Task: estimate the r²SCAN+rVV10 result for a t-ZrO2 (110) slab in vacuum (P42/nmc, 6 cation layers) (O exchanged for NH on both surfaces at 1 per 26 Å² each, indexed to lattice parameters 3.6, 3.6 and 5.2 Å) (remark: not checked against measurements; it may have no barrier to the lower form; only metastable).
Answer: average nearest-neighbour bond length in cation plane 1 counted inwards from the surface (mean of upper and lower faces) 2.111 Å, average nearest-neighbour bond length in cation plane 2 counted inwards from the surface (mean of upper and lower faces) 2.157 Å and average nearest-neighbour bond length in cation plane 3 counted inwards from the surface (mean of upper and lower faces) 2.154 Å